First-principles data

2D heterostructure CdCl2/CdPSe3 | HSE06 with r²SCAN's spin-orbit shift | theoretical band gap of CdPSe3 2.37 eV | theoretical band gap of CdCl2 5.39 eV
HgGa4Sb4Te (space group R3m) | HSE06 with spin-orbit coupling where it matters, at 300 K | electron density-of-states effective mass (HSE06) 0.03 m_e